With HSEsol, we obtain for neutral antisite Y on the Rh sublattice (Y$_\text{Rh}$) (site 2 of 2) in tetragonal AuRh$_3$Y$_4$ [P4/mmm, no. 123] (32-atom cell) an average DOS within approximately ±0.4 eV of the Fermi level of 0.479 states/eV per atom. Calculations on SrBeSbH [P3m1] with DFT-r2SCAN yield a mean atomic volume of 19.2 Å³/atom. With SCAN, we obtain for a Pt-for-Pd substitution (Pt$_\text{Pd}$) (9-fold site) in orthorhombic Pb$_2$Pd$_3$Te$_2$ [Pmmn, no. 59] (1 in 12) an average DOS within approximately ±0.4 eV of the Fermi level of 0.306 states/eV per atom. Calculations on cubic Co$_4$MnTi$_3$ [Im$\bar{3}$m, no. 229] with DFT-PBEsol yield a net spin moment of 0.76 Bohr magnetons per atom. With HSEsol+SOC, we obtain for rhombohedral In$_2$Zn$_2$O$_5$(11$\bar{2}$0) surface [R3m, no. 160] (6.9 Å film) a CBM depth below vacuum of 4.33 eV. Calculations on orthorhombic AlCrZnS$_4$ [Imma, no. 74] with PBEsol+U yield a maximum spin magnetic moment on a single atom of 3.196 μB. With DD-r2SCANH, we obtain for the neutral In vacancy (V$_\text{In}$) in trigonal ordered In$_{0.5}$Ga$_{0.5}$F$_3$ [P$\bar{3}$1c, no. 163] (48-atom cell) (remark: doubtful) a computed largest energy gap near the Fermi level of 6.081 eV. With PET-OMat-S (machine-learned potential), we obtain for the (11-20) surface of Al [R-3m] (11.4 Å film) a specific surface energy of 0.88 J/m2. As measured, Al (Fm-3m) has a mean surface energy of 1.14 J/m² (in ultra high vacuum or helium).